Computed values

Formula & Symmetry & System & Method & Remark & Surface energy per unit area [J/m^2] \\
\hline
BaCdTe2 & P21/c & (011) surface & r2SCAN meta-GGA & - & 0.31 \\
Li7MgCu4Ge3Si & P-42m & (110) surface & r²SCAN+rVV10 & - & 1.12 \\
Na3BSe3 & P63/m & (10-10) facet & r2SCAN meta-GGA & - & 0.28 \\
Al3Ta5 & P-4m2 & (113) facet & r2SCAN meta-GGA & - & 2.40 \\
GeSiB38As38 & P3 & (0001) facet & r2SCAN meta-GGA & may be polar & 2.09 \\
TlLiNaSb & P4/nmm & (201) facet & r2SCAN meta-GGA & perhaps lowered by a distortion & 0.35 \\
Ta6PtAl & Pm-3 & (100) surface & r2SCAN meta-GGA & - & 2.65 \\
TaSc2B6 & P6/mmm & (10-12) facet & r2SCAN meta-GGA & - & 3.15 \\
AlHgCsTe3 & P21/c & (100) facet & r2SCAN meta-GGA & - & 0.13 \\
Zn3CdSe4 & P21 & (001) facet & r²SCAN+rVV10 & - & 0.50 \\
RuTeSe & P213 & (110) facet & r2SCAN meta-GGA & - & 1.19 \\
L11 PtCu & R-3m & (01-12) surface & r2SCAN meta-GGA & - & 1.71 \\